Compound & Theory & Remark & Result \\
\hline
tetragonal Bi$_{2}$O$_{2}$Te(103) covered by cubic LaMg(110) & r2SCAN+rVV10 & this method failed a lab check: work of separation & work of interfacial separation 2.27 J m⁻² \\
hexagonal CuAlO$_{2}$(11-20) covered by hexagonal Pt$_{2}$B(0001) & r2SCAN+rVV10 & this method failed a lab check: work of separation & work of interfacial separation 1.48 J m⁻² \\
Pm-3m SrTl(100) on I-4 Ni3P(110) & r2SCAN+rVV10 & - & work of interfacial separation 2.02 J m⁻²; minimum interfacial distance 2.79 angstrom; work function of the film minus that of the substrate -2.20 eV \\
hexagonal YCu$_{5}$(10-10) covered by cubic Cu$_{3}$Au(110) & r2SCAN+rVV10 & - & work of interfacial separation 3.13 J m⁻²; minimum interfacial distance 2.39 angstrom; work function of the film minus that of the substrate 1.37 eV \\
Pnnm OsSb2(110) on F-43m AlAs(110) & r2SCAN+rVV10 & - & work of interfacial separation 0.97 J m⁻²; minimum interfacial distance 2.56 angstrom; interface dipole (ID) -0.43 eV \\
cubic ZnS(111)A covered by rhombohedral PdCoO$_{2}$(0001) & r2SCAN+rVV10 & this method failed a lab check: work of separation & work of interfacial separation 2.19 J m⁻² \\
R-3m PdCoO2(0001) on Fm-3m Rb2TeCl6(111) & r2SCAN+rVV10 & this method failed a lab check: work of separation & work of interfacial separation 1.42 J m⁻² \\
Pt(111) in contact with Nb$_{2}$O$_{5}$(111) & r2SCAN+rVV10 & this method failed a lab check: a work of adhesion's change between two substrates & work of separation (WoS) 0.99 J m⁻²; work of adhesion (capped at twice the metal surface energy) 0.99 J m⁻²; equilibrium wetting angle θ$_{eq}$ 122 degrees \\
monoclinic ZnWO$_{4}$(110) covered by cubic Cu(100) & r2SCAN+rVV10 & this method failed a lab check: work of separation & work of interfacial separation 1.14 J m⁻² \\
Os(0001) in contact with diamond-type C(001) & r2SCAN+rVV10 & this method failed its lab check & work of separation (WoS) 4.18 J m⁻²; work of adhesion (capped at twice the metal surface energy) 4.18 J m⁻²; equilibrium wetting angle θ$_{eq}$ 82 degrees \\
Mo(110) in contact with TiSi(210) & r2SCAN+rVV10 & this method failed its lab check & work of separation (WoS) 4.50 J m⁻²; work of adhesion (capped at twice the metal surface energy) 4.50 J m⁻²; equilibrium wetting angle θ$_{eq}$ 70 degrees \\
orthorhombic TiP$_{2}$S$_{6}$(100) covered by monoclinic AlGa$_{3}$N$_{4}$(010) [wurtzite (11-20)] & r2SCAN+rVV10 & - & work of interfacial separation 0.52 J m⁻²; minimum interfacial distance 1.67 angstrom; interface dipole (ID) -0.20 eV \\